- Y3CuZn2 (space group P4/mmm, no. 123), (1 0 1) surface plane, 6.6 Å thick film: HISS (remark: doubtful: it includes the strain energy of another functional's geometry) surface energy σ 1.4 J m-2
- CaZr2Pd9 (space group P4/mmm, no. 123): r²SCAN DOS within ~0.4 eV of E_F 0.364 states/eV per atom
- YZrCu4Si4 (space group P4/mmm, no. 123): MACE-MPA-0 (machine-learned potential) stiffness matrix element C44 83.50 GPa, Voigt-Reuss-Hill Poisson ratio ν_VRH 0.274
- Hf2PdSi2 (space group C2/m, no. 12), (1 0 0) surface plane, 17.9 Å thick film: HISS DOS within ~0.2 eV of E_F 0.281 states/eV per atom